First-principles data

Compound	Symmetry	Case	Functional	Remark	ΔE_sub [eV]
tetragonal CaPd6Bi	P4/mmm	Sr atom occupying a Ca lattice site (Sr_Ca), 1-in-4 replacement	MS2	doubtful: it includes the strain energy of another functional's geometry	0.8
orthorhombic TiGeTe4	Cmc2_1	Se atom occupying a Te lattice site (Se_Te) (site 4 of 4), 1-in-24 replacement	rVV10	-	-0.3
rhombohedral Mg2IrCuO6	R3	Cd atom occupying a Cu lattice site (Cd_Cu), 1-in-4 replacement	AM05	doubtful: it includes the strain energy of another functional's geometry	-0.4
Hf2PtS6	P-3m1	As substituting for S (site 3 of 3), 1 in 24	PET-OMat-S+D3(BJ) (machine-learned potential)	-	2.9
tetragonal CaLaPd5P2	P4/mmm	Zr atom occupying a La lattice site (Zr_La), 1-in-4 replacement	PET-MAD-S 1.6 (machine-learned potential)	-	1.8
Y2Cu2Te	P-6m2	Fe substituting for Cu (site 2 of 2), 1 in 12	GAM	doubtful: it includes the strain energy of another functional's geometry	1.4
TaTe2	-	vanadium atom occupying a Ta lattice site in a sheet, 1-in-12 replacement	HSE06	doubtful: the cells may be in different spin or electronic states, so their differences needn't come from the stated change	-1.3
Nb3Rh	Pm-3n	Mo substituting for Nb, 1 in 24	BEEF-vdW	doubtful: it includes the strain energy of another functional's geometry	0.4
Pd5InSe	P4/mmm	S substituting for Se, 1 in 4	r2SCAN	-	0.0
CrSeI	P21/m	S substituting for Se, 1 in 8	LDA	-	-0.5
wurtzite-stannite MgCu2SiS4	-	Pb atom occupying a Cu lattice site (Pb_Cu), 1-in-8 replacement	r2SCAN	-	2.5
pyrite-type PdN2	-	H atom occupying a N lattice site (H_N), 1-in-32 replacement	PBEsol	doubtful	0.7
AlB2-type VB2	P6/mmm	Ga substituting for B, 1 in 16	LDA	doubtful: it includes the strain energy of another functional's geometry	4.2
tetragonal CuZn2AlTe4	I-42m	Sn atom occupying an Al lattice site (Sn_Al), 1-in-5 replacement	LDA	doubtful: it includes the strain energy of another functional's geometry	1.6
tetragonal SrAl2Te4	P4/nbm	Pb atom occupying an Al lattice site (Pb_Al) (site 2 of 2), 1-in-8 replacement	vdW-DF	doubtful: it includes the strain energy of another functional's geometry	1.6
tetragonal Sc9ZrAl2	P4/mmm	Si atom occupying an Al lattice site (Si_Al), 1-in-4 replacement	HSE06	-	-0.2
Rh3Bi2S2	I213	Br substituting for S, 1 in 8	optB86b-vdW	doubtful: it includes the strain energy of another functional's geometry	0.8
triclinic VHf2NbC4	P-1	B atom occupying a C lattice site (B_C) (next to 3 Hf, 1 Nb and 2 V), 1-in-16 replacement	r2SCAN	-	0.6
SnAsTe3	-	P atom occupying an As lattice site (P_As) in a sheet, 1-in-7 replacement	PET-OMat-S (machine-learned potential)	-	0.5
hexagonal Hf4SeS	P-6m2	Zr atom occupying a Hf lattice site (Zr_Hf) (3-fold site), 1-in-16 replacement	r2SCAN	-	-0.1
orthorhombic ZrSnSe4	Pmn2_1	Ta atom occupying a Zr lattice site (Ta_Zr), 1-in-4 replacement	rVV10	-	1.4
L12 UAl3	-	In atom occupying an Al lattice site (In_Al), 1-in-24 replacement	PBEsol	not the ground state	0.4
monoclinic LaTiNbO6	C2	S atom occupying an O lattice site (S_O) (site 2 of 6), 1-in-24 replacement	r2SCAN	doubtful: the cells may differ in a second way, such as a distortion that only some of them made, so their differences needn't come from the stated change	3.3
orthorhombic K4Cu2SbBi	Amm2	Hg atom occupying a Cu lattice site (Hg_Cu), 1-in-8 replacement	r2SCAN	doubtful	0.0
trigonal Zr3PtPd2Zn3	P31m	Ag atom occupying a Pd lattice site (Ag_Pd), 1-in-6 replacement	r2SCAN	-	1.5
hexagonal Mg2Rh	P-62m	Ag atom occupying a Mg lattice site (Ag_Mg) (12-fold site), 1-in-18 replacement	HSE06	-	0.8
tetragonal ScCu5Sn2	P4/mmm	Nb atom occupying a Sc lattice site (Nb_Sc), 1-in-4 replacement	vdW-DF2	doubtful: it includes the strain energy of another functional's geometry	1.6
trigonal Ti2CN	P3m1	Mo atom occupying a Ti lattice site (Mo_Ti) (site 1 of 6), 1-in-24 replacement	HSE06	doubtful	2.8
Cu3SbS4	Pmn21	Cr substituting for Cu (site 1 of 2), 1 in 12	HSE06	doubtful: the cell isn't fully relaxed	2.0
monoclinic Ga5Al2P4Sb3	Cm	Ge atom occupying a Sb lattice site (Ge_Sb) (site 2 of 3), 1-in-9 replacement	r2SCAN+D3(BJ)-ATM	-	0.2
orthorhombic BaGa2Se4	Cccm	S atom occupying a Se lattice site (S_Se) (site 1 of 2), 1-in-16 replacement	MACE-MPA-0 (machine-learned potential)	-	-0.1
tetragonal Mn5NiS8	I-4m2	Ti atom occupying a Mn lattice site (Ti_Mn) (6-fold site), 1-in-10 replacement	PBEsol	-	-1.8